Simulation summary

At the r2SCAN+D3(BJ) level, a sheet of WSTe (bilayer, 180° twist, S on top of W) shows an interlayer binding energy of the bilayer of 0.456 J/m².
At the PET-MAD-S 1.6+D3(BJ) (machine-learned potential) level, a sheet of Po2Bi2S (bilayer, 180° twist, Po on top of Po) shows an interlayer binding energy of the bilayer of 0.201 J/m².
According to r2SCAN+D3(BJ), a sheet of InGaSSe2 (bilayer, 180° twist, Se on top of In) has an interlayer binding energy of the bilayer of 0.276 J/m².
According to r2SCAN+rVV10, a sheet of PbAt2 (bilayer, 180° twist, At on top of At) has an interlayer binding energy of the bilayer of 0.115 J/m².
According to rev-vdW-DF2, a sheet of Sb2SSe2 (bilayer, 180° twist, Se on top of Se) has an interlayer binding energy of the bilayer of 0.193 J/m².
At the r2SCAN+rVV10 level, a sheet of SnAt2 (bilayer, 180° twist, At on top of Sn) shows an interlayer binding energy of the bilayer of 0.218 J/m².
According to r2SCAN+D3(BJ), a sheet of Po3Bi2 (two layers, parallel, Po over a deeper Po) has an interlayer binding energy of the bilayer of 0.399 J/m².
At the PBEsol+D3(BJ) level, a sheet of ordered GaTe0.5Se0.5 (parallel-stacked bilayer with Se in the hollow position) shows an interlayer binding energy of the bilayer of 0.479 J/m².
According to LDA, a sheet of ordered AgBr0.5I0.5 (bilayer, 180° twist, I on top of Ag) has an interlayer binding energy of the bilayer of 0.171 J/m².
According to r2SCAN+D3(BJ), a sheet of gallium monoselenide (bilayer, parallel stacking, Se over Se) has an interlayer binding energy of the bilayer of 0.165 J/m².
At the PET-MAD-S 1.6+D3(BJ) (machine-learned potential) level, a sheet of Te2As2S (2L, parallel, top-layer Te over bottom-layer S) shows an interlayer binding energy of the bilayer of 0.345 J/m².
According to rev-vdW-DF2, a sheet of Ge2SeTe (two layers, turned 180°, Se over Te) has an interlayer binding energy of the bilayer of 0.357 J/m².